Hf2CuGa (space group Fm-3m)
functional: LDA
remark: doubtful
mean Fermi velocity ⟨vF⟩: 3.047 10⁵ m/s

ordered In0.5Ga0.5S (space group P21/m), ε_biax = +2.4% in the (010) plane, all other strains zero
functional: HSE06
mean nearest-neighbor separation: 2.379 Å
min. Ga–1NN distance: 2.197 Å
maximum first-shell bond length around gallium: 2.369 Å

SnGe3C2 (space group P3m1), -1.6% biaxial strain in the (0001) plane
functional: HSE06
DOS near EF (about ±0.2 eV): 0.128 states/eV per atom
strain-induced change in total energy: 6.479 meV atom⁻¹
direction-averaged in-plane stress σip (positive for tension): -3.659 GPa

RbKSb2F8 (space group C2)
functional: AM05
electron band mass: 1.50 m_0

TaNS (space group C2/m)
functional: DD-RSH-CAM
theoretical band gap Eg: 2.2 eV

InGa3P2Sb2 (space group R3m)
functional: PBEsol
bulk modulus B: 59 GPa

CdTaN2 (space group P4/mmm)
functional: RPA@r2SCAN
formation energy per atom: -0.1 eV per atom

Ba4ZnCdAs4 (space group Cm)
functional: PBEsol0
theoretical band gap Eg: 1.6 eV